Ga substituting for As near the interface of HfO2 on GaAs(110), 3.1 Å into the GaAs from interface 1, the upper (110) face of GaAs against HfO2, site bonded to 4 Ga by hybrid DFT (HSE06) (remark: one site in one model; a metastable level; includes a wider rearrangement of the stack; not converged with the cell's size; this method missed its lab check; includes rebonding) -> vertical trap level above EV of GaAs, charge state +2 → +1 1.13 eV, reorganisation energy released in charge state +1 after vertical charge transition from +2 0.90 eV, ΔQ (+2/+1) 19.8 amu^½ Å
a-GaZnO (Ga:Zn = 1:2), Zn atom (bonded to 4 O; 3.21 Å from the defect) at an O vacancy (charge 0; the missing O was bonded to 1 Ga and 3 Zn; nearest metals Zn at 1.7 Å, Zn at 1.8 Å, Zn at 1.9 Å, Ga at 3.0 Å and Zn at 3.2 Å) by DFT (r2SCAN) (remark: such values missed their lab check; a learned potential made the glass; includes a lasting rearrangement of the glass) -> C_Q (e²qQ/h) of ⁶⁷Zn -32.1 MHz, asymmetry parameter η of the electric field gradient tensor 0.65
amorphous In-Ga-Zn oxide (In:Ga:Zn = 2:1:3), O atom (bonded to 2 In and 2 Zn; 2.84 Å from the defect) at an O vacancy holding two H (charge +2; as one H on metal and a hydroxyl; the missing O was bonded to 4 In; nearest metals In at 2.2 Å, In at 2.2 Å, In at 2.5 Å, Zn at 3.0 Å and In at 3.1 Å) by DFT (r2SCAN) (remark: such values missed their lab check; a learned potential made the glass; includes a lasting rearrangement of the glass) -> nuclear quadrupole coupling constant C_Q of ¹⁷O 1.82 MHz, asymmetry parameter η of the electric field gradient tensor 0.89
reaction MoH2Cp2* + O* → MoH2(cyclo[CCHCHCHCH])(Cp)* + OH* on Mo(110) precovered with 6.8 O per nm², supercell area of 1.75 nm² by harmonic transition-state theory on RPBE//rev-vdW-DF2 (remark: an adsorbate's ring lies on the surface, and has nearly left its metal; may be too fast, as any rise to the separated fragments isn't counted) -> log10 k_fwd (s⁻¹ per site, unit coverages) at 200 °C -3.3, log10 k_fwd (s⁻¹ per site, unit coverages) at 300 °C -0.5, log10 k_fwd (s⁻¹ per site, unit coverages) at 400 °C 1.6
AlN(10-10) (clean surface), reaction N2H4(g) → NH2* + NH2* (dissociative adsorption; NH2 goes to the Al atom and NH2 to the N atom) at two top atoms that face each other across a trough (bare Al and bare N), cell area 1.23 nm² by r2SCAN+rVV10 (remark: charges from the smooth valence density) -> Bader charge on the reacting Al atom in the transition state 2.44 e
Ti replacing Al at the Σ = 11 (113)[1-10] symmetrical tilt grain boundary in Cu3Au-type Al3Sc, number of solute atoms per unit GB area = 1.81 nm⁻² by DFT (r2SCAN) -> smallest distance between an titanium atom and any scandium atom 2.89 angstrom, smallest distance between an titanium atom and any aluminum atom 2.91 angstrom, Bader charge on the titanium solute 0.58 e, solute-induced expansion normal to the boundary (relative to the clean boundary) 0.06 angstrom
hydroxylated monoclinic HfO2(-111), with 2.3 terminal OH and 2.3 bridging OH per nm², band of the torsion of OH bonded to Hf (one mode per cell) at the reacting site before the step O-H* + Ru(EtCp)(dmpd) → O-Ru(EtCp)* + Hdmpd (dmpd = 2,4-dimethylpentadienyl), 1.3 nm² cell by r2SCAN+rVV10 (remark: such values missed their lab check in r2SCAN+rVV10) -> ω_harm 534 cm-1, harmonic band position after H → D exchange 403 cm-1
a-InZnO (In:Zn = 1:2), O atom (bonded to 2 In and 2 Zn at 2.04 to 2.13 Å), sample 6, generated by quenching, no defect introduced by DFT (r2SCAN) (remark: such values missed their lab check; a learned potential made the glass; the sign means little, as η is near 1) -> nuclear quadrupole coupling constant C_Q of ¹⁷O -2.04 MHz, asymmetry parameter η of the electric field gradient tensor 0.96
breaking of the Al-As bond in a cluster model of AlAs, AlCl2(H2O)-AsH2, on reaction with OH⁻ in the aqueous phase, microsolvated by 3 additional H2O, c(etchant) = 1 mol/L, bond hydrolysis by LC-ωPBE-D3(BJ)/SMD//B3LYP-D4 (remark: this method missed its lab check; the metal has fewer neighbors than in many solids, so may react far more easily than its film; the metal may hold too few waters; ωB97M-V's barriers on metals are below measured ones) -> overall free-energy barrier ΔG‡ (25 °C, largest climb from the reactants or any earlier minimum) 44.4 kJ/mol, lg(k/s⁻¹) per bond from Eyring theory at 25 °C and c(etchant) = 1 mol/L 5.0
hexagonal La2O3, C_O defect, charge 0, spin 1, on the O site with 6 La at a mean 2.73 Å, about C2h symmetry, nucleus: La with 6 O at 2.34 to 2.74 Å and 1 C at 2.80 Å, 2.8 Å from the atom with the most spin, mean of 2 alike by DD-PBE0 on HSE06 geometries (remark: the isotropic part lacks core polarization) -> A_iso(¹³⁹La) 10.9 MHz, anisotropic ¹³⁹La hyperfine coupling constant b (A∥ = a + 2b) 7.45 MHz
the gas-phase ligand exchange VCl4 + Al(N(CH3)2)3 → V(N(CH3)2)Cl3 + Al(N(CH3)2)2Cl by ωB97M-V//ωB97X-D3(BJ) (remark: not checked against measurements) -> ΔHr(T = 298 K) -99.2 kJ/mol, reaction Gibbs energy ΔrG at 100 °C and 1 bar -112.8 kJ/mol, reaction Gibbs energy ΔrG at 200 °C and 1 bar -116.3 kJ/mol, reaction Gibbs energy ΔrG at 300 °C and 1 bar -119.9 kJ/mol, reaction Gibbs energy ΔrG at 400 °C and 1 bar -123.4 kJ/mol
V2AlC (P6_3/mmc, #194), Pt_C defect by DFT (r2SCAN) -> local magnetic moment on Pt 0 Bohr magnetons, V_rel 22.2 Å³, closest Pt-V contact 2.25 angstrom, closest Pt-Al contact 2.68 angstrom
initially bare α-Al2O3(1-102), after replacing 6.6 O per nm² by 2 Br each, reaction O(surface) + Br2(g) → 2 Br(surface) + 1/2 O2(g), 1.22 nm² cell by HSE06//r2SCAN+rVV10 (remark: not checked against measurements; a rebuilt layer, which a real surface needn't reach) -> mean ΔE_rxn from zero up to this coverage 1.20 eV
rhombohedral Sb2Te3, W_i defect by r2SCAN+rVV10 with HSE06 band edges (remark: a lower state may be missing; a charge may not be stable; a further charge may be stable; this method missed its lab check) -> lowest stable charge state 0.00 e
a (001) superlattice of perovskite BaTiO3 and BaZrO3, 1 and 1 cation planes in turn, stress-free, space group Amm2, pseudocubic axes a ≤ b, single domain at 0 K and fixed strain by r2SCAN+rVV10 with PBEsol's Born charges and ε∞ (remark: this method missed its lab check; the cell is polar, so this may be a frozen ferroelectric's response) -> dielectric constant perpendicular to the layers from a finite difference between ±1 MV/cm 53.4, induced dipole moment per unit volume perpendicular to the layers at 1 MV/cm 4.64 μC/cm2, stored energy density ∫E dP from 0 to 1 MV/cm normal to the layers 2.30 J/cm³
Ni at the coincidence boundary between Ru (0001) and WC-prototype TaN (0001) terminated by N, A = 1.01 nm² per solute, coincidence lattice of 16:13 surface meshes, azimuthal rotation 13.9°, TaN strained by 2.2% and 2.2% by DFT (r2SCAN) (remark: this method missed its lab check; an idealized interface, with no sites tried inside the TaN; the fracture surfaces are metastable) -> Rice-Wang change in cleavage work per impurity atom (negative when embrittling), impurity left on the Ru side of the cleaved interface 0.16 eV, work of separation with solute minus that without, per area (solute on the Ru side of the fracture) 0.03 J/m²
ZrN (Fm-3m, #225), uniaxial tension along [111] superimposed on a constant hydrostatic pressure of 4 GPa, other stress components relaxed, stress and strain relative to the hydrostatic state by DFT (r2SCAN) (remark: past the first instability in r2SCAN) -> lateral strain ε_lat normal to the plane containing the load axis and [1-10] at 37.5% longitudinal tensile strain -4.7 %, lateral strain ε_lat normal to the plane containing the load axis and [1-10] at 40% longitudinal tensile strain -4.7 %, lateral strain ε_lat normal to the plane containing the load axis and [1-10] at 42.5% longitudinal tensile strain -4.9 %, lateral strain ε_lat normal to the plane containing the load axis and [1-10] at 45% longitudinal tensile strain -5.0 %, lateral strain ε_lat normal to the plane containing the load axis and [1-10] at 47.5% longitudinal tensile strain -5.5 %
alpha-quartz SiO2 (P3221), As on Si's site next to Zr on Si's site, charge 0, spin 1/2, about C1 symmetry, nucleus: O with 1 As at 1.72 Å and 1 Zr at 1.98 Å, 1.72 Å from the atom with the most spin by PBEsol on HSE06 geometries (remark: this charge is never the stable one) -> ¹⁷O A_iso -8.07 MHz, anisotropic ¹⁷O hyperfine coupling constant b (A∥ = a + 2b) -5.89 MHz, nuclear quadrupole coupling constant of ¹⁷O -5.92 MHz, net unpaired spin inside the atomic Voronoi polyhedron 0.033 electrons
WSi2 (I4/mmm, #139), Cd_W defect by DFT (r2SCAN) -> QTAIM atomic charge q(Cd) 0.25 e, local magnetic moment on Cd 0 Bohr magnetons, V_rel 9.3 Å³, closest Cd-Si contact 2.71 angstrom, closest Cd-W contact 3.21 angstrom
polar-oriented Al0.25Ga0.75N with Si3N4 overlayers, Si atom (bonded to 2 N at 1.79 to 1.82 Å, 1 Si at 2.33 Å and 1 Ga at 2.40 Å; 1.1 Å from the defect's centre; 1.6 Å into the amorphous Si3N4 from the interface at the metal face (0001) of Al0.25Ga0.75N) at an N vacancy (charge -1; 1.2 Å into the amorphous Si3N4 from the interface at the metal face (0001) of Al0.25Ga0.75N) in a stack by PBEsol ΔSCF on HSE06 geometries (remark: atoms' shifts narrowly missed their lab check; one small model of the interface; the frozen core made Si's shifts 12% too large in test molecules) -> Si 2p BE shift vs. the same atom without the defect -1.44 eV, Si 2p chemical shift due to initial-state effects, relative to the same atom in the defect-free system -0.78 eV, core-hole screening contribution to the Si 2p shift with respect to the same atom in the absence of the defect -0.66 eV
gaseous Cr(CO)5(PH3), name: pentacarbonyl(phosphine)chromium by binary-encounter-Bethe (BEB) theory on Hartree-Fock orbitals with an ωB97M-V threshold (remark: not checked against measurements; its ionization threshold is unsure) -> peak total electron-impact ionisation cross-section 20.5 Å², electron energy at the ionization cross section maximum 92 eV
additional phosphorus atom in the amorphous Ta50N32O18 matrix, initially placed in the largest voids and relaxed, averaged over sites by DFT (r2SCAN) (remark: this method missed its lab check; a learned potential made the glass; a lower path may be missing; the glass settled further at some sites; single hops understate the barrier to diffusion) -> activation energy of the lowest-barrier elementary jump 1.77 eV, solution energy at the transition state of the lowest-barrier hop (bulk P reference) 0.89 eV
amorphous InGaZnO4, In atom (neighbours O at 2.09, 2.12, 2.13 and 2.24 Å; H at 2.12 Å; nearest metal Ga at 3.27 Å; 2.12 Å from the defect) at an O vacancy holding one H (charge 0; as H on metal; the missing O was bonded to 3 In and 1 Zn; nearest metals Zn at 1.8 Å, In at 1.9 Å, In at 2.3 Å, In at 2.3 Å and Ga at 3.5 Å) by HSE06 on r2SCAN geometries (remark: not checked against measurements; a learned potential made the glass; it may ionize in a larger cell; this method's Ga and In couplings were 30 to 70% too small in two measured radicals; the isotropic part lacks core polarization; this form is never the stable one in HSE06) -> isotropic hyperfine interaction with the indium-115 nucleus 404 MHz, principal hyperfine parameter Aii of ¹¹⁵In (smallest in magnitude) 385 MHz, ¹¹⁵In hyperfine coupling tensor principal component (intermediate in magnitude) 386 MHz, ¹¹⁵In HFCC (largest-magnitude principal component) 442 MHz
amorphous In-Ga-Zn oxide (In:Ga:Zn = 1:1:4), In atom (bonded to 5 O; 3.75 Å from the defect) at an O vacancy with one H 4.2 Å away (charge -1; as H on metal; the missing O was bonded to 4 Zn; the metals nearest to the vacant site are Zn at 1.5 Å, Zn at 1.7 Å, In at 2.1 Å, Zn at 2.7 Å and Zn at 3.3 Å) by DFT (r2SCAN) (remark: such values missed their lab check, which had only other elements; a learned potential made the glass; it may ionize in a larger cell; metals trap two of the electrons, and in HSE06 such forms are almost never as stable as charge +1) -> ¹¹⁵In NMR quadrupolar coupling parameter C_Q 200 MHz, asymmetry parameter η of the electric field gradient tensor 0.27